Simulation summary

compound, system, theory, remark, result
"thermal ALD of Ni2Al3 on Al-terminated Ni2Al3(10-11) using Ni(CO)4, Al(CH3)2Cl and H2 in sequence", "doses: 10 Pa for 2 s then 100 Pa for 10 s then 100 Pa for 10 s, with 5 s purges", a mean-field microkinetic model on r²SCAN+rVV10//rev-vdW-DF2 (worse than guessing on published processes), "this model missed its lab check; growth from the precursor alone may be false; the model has no sink for the precursor's carbon, so any that stays limits growth; unlimited, CVD-like growth from an endless supply of gas, off the film's composition, with solid C favoured; the co-reactant alone keeps depositing its own metal; the precursor alone deposits more if its residues can form a compound", net growth per cycle (GPC) of Al at 400 °C 84 atoms/nm²; net growth per cycle (GPC) of Ni at 400 °C 11 atoms/nm²
"thermal ALD of CuAl2 on Al/Cu-terminated θ-CuAl2(101) from Cu(hfac)2, then Al(CH3)3, then H2", "doses: 10 Pa for 2 s then 100 Pa for 10 s then 100 Pa for 10 s, with 5 s purges, hfac: hexafluoroacetylacetonate", a mean-field microkinetic model on rev-vdW-DF2 (worse than guessing on published processes), "this model missed its lab check; the precursor already loosens a ligand as it lands; the model has no sink for the precursor's carbon, so any that stays limits growth; saturation is unsure, as dense layers rebuild the surface; no growth of CuAl2, with solid AlF3 favoured; that may be false, as this functional puts deposition too far uphill", net growth per cycle (GPC) of Al at 100 °C 0.00 atoms/nm²; net growth per cycle (GPC) of Cu at 100 °C 0.00 atoms/nm²
"thermal ALD of CuAl on Al/Cu-terminated η2-CuAl(001) (axes b < c < a) from Cu(acac)2, then Al(CH3)3, then H2", "doses: 10 Pa for 2 s then 100 Pa for 10 s then 100 Pa for 10 s, with 5 s purges, acac: acetylacetonate", a mean-field microkinetic model on optB88-vdW//rev-vdW-DF2 (worse than guessing on published processes), "this model missed its lab check; growth from the precursor alone may be false; the precursor already loosens a ligand as it lands; the model has no sink for the precursor's carbon, so any that stays limits growth; saturation is unsure, as dense layers rebuild the surface; no growth of CuAl, with solid Al2O3 favoured; that may be false, as this functional puts deposition too far uphill; not yet steady", net growth per cycle (GPC) of Al at 300 °C 0.067 atoms/nm²; net growth per cycle (GPC) of Cu at 300 °C 0.026 atoms/nm²
"thermal ALD of NiAl on Al-terminated NiAl(100) using Ni(CH2CHCH2)Cp, AlCl3 and H2 dosed in that order", "doses: 10 Pa for 2 s then 100 Pa for 10 s then 100 Pa for 10 s, with 5 s purges", a mean-field microkinetic model on r²SCAN+rVV10//rev-vdW-DF2 (worse than guessing on published processes), "this model missed its lab check; growth from the precursor alone may be false; the precursor already loosens a ligand as it lands; the model has no sink for the precursor's carbon, so any that stays limits growth; no growth of NiAl; that may be false, as this functional puts deposition too far uphill", net growth per cycle (GPC) of Al at 100 °C 0.00 atoms/nm²; net growth per cycle (GPC) of Ni at 100 °C 0.00 atoms/nm²
"thermal ALD of TiAl on Al-terminated γ-TiAl(110) from TiCpCl3, then Al(C2H5)3", "doses: 10 Pa for 2 s then 100 Pa for 10 s, with 5 s purges", a mean-field microkinetic model on RPBE//rev-vdW-DF2 (worse than guessing on published processes), "this model missed its lab check; the model has no sink for the precursor's carbon, so any that stays limits growth; no growth of TiAl, with solid TiC favoured; that may be false, as this functional puts deposition too far uphill", net growth per cycle (GPC) of Al at 100 °C 0.00 atoms/nm²; net growth per cycle (GPC) of Ti at 100 °C 0.00 atoms/nm²; net growth per cycle (GPC) of Al at 200 °C 0.00 atoms/nm²; net growth per cycle (GPC) of Ti at 200 °C 0.00 atoms/nm²
"thermal AB-cycle ALD of IrAl (A = IrCl(CO)3, B = Al(C2H5)3) on Al/Ir-terminated IrAl(110)", "doses: 10 Pa for 2 s then 100 Pa for 10 s, with 5 s purges", a mean-field microkinetic model on optB88-vdW//rev-vdW-DF2 (worse than guessing on published processes), "this model missed its lab check; growth from the precursor alone may be false; the model has no sink for the precursor's carbon, so any that stays limits growth; saturation is unsure, as dense layers rebuild the surface; no growth of IrAl, with solid C favoured; that may be false, as this functional puts deposition too far uphill", net growth per cycle (GPC) of Al at 300 °C 0.00 atoms/nm²; net growth per cycle (GPC) of Ir at 300 °C 0.00 atoms/nm²; net growth per cycle (GPC) of Al at 400 °C 0.010 atoms/nm²; net growth per cycle (GPC) of Ir at 400 °C 0.010 atoms/nm²